Task: estimate the r2SCAN+rVV10//rev-vdW-DF2 result for the elementary step Si2H6_ad → 2 SiH3_ad on Ir(211) with a F precoverage of 12.8 × 10¹⁴ atoms/cm² (lateral cell area: 1.09 nm²) (remark: not checked against measurements; the layer rearranges into a higher form than its reference, and a lower one may exist; a pose with a barely broken bond is lower; an adsorbed state may be short-lived; it may split as it lands).
Answer: ΔE_r (each adsorbed species calculated separately) -2.03 eV